Crystal	Symmetry	System	Theory	Unit-cell edge length a [Å]	Unit-cell parameter b [Å]	Cell length c [Å]	Average distance from the impurity site to the 6 nearest atoms [Å]	Lattice volume change on a per-atom basis [%]
CsCeCuS3	Cmcm	Pr substituting for Ce, 1 in 6	GGA-PBEsol	3.997	15.06	10.31	2.701	-0.085